{"formula": "Pb16ThTi7O32", "sg": "Cm", "xc": "r²SCANh", "calculated smallest direct band-gap energy Eg,dir [eV]": 3.44, "calculated band gap including spin-orbit coupling [eV]": 3.25, "ρ [g/cc]": 7.22, "decomposition energy ΔEd (compound minus competing phases) [meV per atom]": 136}
{"formula": "r-boron monosulfide", "sg": "#166", "xc": "HSE06+D3", "calculated smallest direct band-gap energy Eg,dir [eV]": 4.21, "ρ [g/cc]": 2.71, "decomposition energy ΔEd (compound minus competing phases) [meV per atom]": -85}
{"formula": "BaLa2O4", "sg": "Pnma", "xc": "HSE06", "calculated smallest direct band-gap energy Eg,dir [eV]": 4.62}
{"formula": "rhombohedral aluminium carbide", "xc": "HSE06", "calculated smallest direct band-gap energy Eg,dir [eV]": 2.89}
{"formula": "Ag4O3", "sg": "#141", "xc": "HSE06", "calculated smallest direct band-gap energy Eg,dir [eV]": 1.40}
{"formula": "ZnGeC8O8N12H20Cl4", "sg": "#2", "xc": "HSE06+D3", "calculated smallest direct band-gap energy Eg,dir [eV]": 5.23, "calculated band gap including spin-orbit coupling [eV]": 5.22, "ρ [g/cc]": 2.02, "decomposition energy ΔEd (compound minus competing phases) [meV per atom]": 56}
{"formula": "Ag8Bi7CrF32", "sg": "#12", "xc": "r²SCAN0", "calculated smallest direct band-gap energy Eg,dir [eV]": 4.98, "ρ [g/cc]": 6.90, "decomposition energy ΔEd (compound minus competing phases) [meV per atom]": 35}
{"formula": "Sr3In2O6", "sg": "#139", "xc": "HSE06", "calculated smallest direct band-gap energy Eg,dir [eV]": 3.15, "calculated band gap including spin-orbit coupling [eV]": 2.23}